First-principles data

We ran HSE06 on a Ru atom occupying a Ga lattice site in GaN (gallium nitride) (charge -1, spin 2, about Cs symmetry, nucleus: N with 3 Ga at 1.90 Å and 1 Ru at 2.13 Å, 2.13 Å from the atom with the most spin) (remark: the ground state is unsure) and found that its ¹⁴N principal hyperfine coupling constant (smallest in magnitude) is 2.85 MHz, its intermediate-magnitude principal value of the ¹⁴N hyperfine tensor is 3.83 MHz, its ¹⁴N HFC tensor principal value of greatest magnitude is 5.26 MHz and its core polarisation term of the ¹⁴N isotropic HFCC is -1.36 MHz.